r2SCAN + spin-orbit coupling run on calcium magnesium metasilicate (CaMgSi2O6) (C2/c, monoclinic), n-type carriers finished: Seebeck coefficient at 600 K (doping 1e+18 per cm³) = -490 μV/K, Seebeck coefficient at 600 K (doping 1e+19 per cm³) = -295 μV/K, Seebeck coefficient at 600 K (doping 1e+20 per cm³) = -122 μV/K
HSE06 + spin-orbit coupling run on AlGaSrS4 (P4/nbm, tetragonal), p-type carriers finished: Seebeck coefficient at 600 K (doping 1e+18 per cm³) = 713 μV/K, Seebeck coefficient at 600 K (doping 1e+19 per cm³) = 515 μV/K, Seebeck coefficient at 600 K (doping 1e+20 per cm³) = 317 μV/K, Seebeck coefficient at 600 K (doping 1e+21 per cm³) = 126 μV/K
HSE06 + spin-orbit coupling run on CdYb2Sb2 (Cmc21, orthorhombic), n-type carriers finished: Seebeck coefficient at 600 K (doping 1e+18 per cm³) = -20 μV/K, Seebeck coefficient at 600 K (doping 1e+19 per cm³) = -25 μV/K, Seebeck coefficient at 600 K (doping 1e+20 per cm³) = -52 μV/K
r2SCAN + spin-orbit coupling run on γ-lithium thiophosphate, p-type carriers finished: Seebeck coefficient at 600 K (doping 1e+18 per cm³) = 727 μV/K, Seebeck coefficient at 600 K (doping 1e+19 per cm³) = 529 μV/K, Seebeck coefficient at 600 K (doping 1e+20 per cm³) = 335 μV/K, Seebeck coefficient at 600 K (doping 1e+21 per cm³) = 165 μV/K